Computed values

formula, case, functional, remark, defect-induced initial-state Hf 4f CLS of a single atom at 2.0 Å from the centre of the defect [eV], defect-induced initial-state Hf 4f CLS of a single atom at 2.1 Å from the centre of the defect [eV], defect-induced initial-state O 1s CLS of a single atom at 2.4 Å from the centre of the defect [eV], defect-induced initial-state O 1s binding-energy shift for one atom 2.5 Å from the defect center (3rd highest value among 3 site types at that distance) [eV], "initial-state O 1s binding-energy shift caused by the defect (mean over 2 atoms 2.5 Å from the defect's centre, the 2nd highest in value of 3 sorts there) [eV]", initial-state contribution to the defect-induced O 1s binding-energy shift ΔEB of an individual atom 2.5 Å from the defect center (algebraically largest of 3 distinct shifts at that distance) [eV]
TiN(001)/m-HfO2(010)/TiN(001) stack with 3.7 extra O atoms per nm², "interstitial F (2.6 Å into the monoclinic HfO2(010) from the electrode's outer plane; nearest its centre are F at 0.0 Å, Hf at 2.0 Å and Hf at 2.1 Å) in a stack", PBEsol on r²SCAN geometries, atoms' shifts narrowly missed their lab check; one small model of the interface; includes a wider rearrangement of the stack, -0.35, -0.32, -0.15, -0.31, -0.12, 0.06